{"formula": "HfV4N5", "sg": "I4/m, No. 87", "xc": "PET-OMat-S (machine-learned potential)", "heat of formation [eV atom⁻¹]": -1.21}
{"formula": "ordered Ge0.25Si0.75O2", "sg": "C2, No. 5", "xc": "SevenNet-0 (machine-learned potential)", "heat of formation [eV atom⁻¹]": -2.54}
{"formula": "Co3Pd", "sg": "P-6m2, No. 187", "xc": "DFT (r2SCAN)", "remark": "doubtful: it includes the strain energy of another functional's geometry", "heat of formation [eV atom⁻¹]": 0.06}
{"formula": "NiAuAg2In2", "sg": "P3m1, No. 156", "xc": "WC", "heat of formation [eV atom⁻¹]": -0.02}
{"formula": "Sr2ZrRuO6", "sg": "P4/mbm, No. 127", "xc": "MS2", "remark": "doubtful: it includes the strain energy of another functional's geometry", "heat of formation [eV atom⁻¹]": -2.70}
{"formula": "YSc2N3", "sg": "P-3m1, No. 164", "xc": "DFT-PBE", "heat of formation [eV atom⁻¹]": -1.81}
{"formula": "Pb2ZrHfO6", "sg": "P4/mmm, No. 123", "xc": "SevenNet-0 (machine-learned potential)", "heat of formation [eV atom⁻¹]": -2.49}
{"formula": "Cu2Ru2AsSb", "sg": "P4mm, No. 99", "xc": "DFT-PBEsol", "remark": "doubtful: it includes the strain energy of another functional's geometry", "heat of formation [eV atom⁻¹]": -0.03}